formula & symmetry & method & remark & top zone-centre optical mode [1/cm] \\
\hline
CsLuF4 & Cmcm & r2SCAN & without LO-TO splitting & 536 \\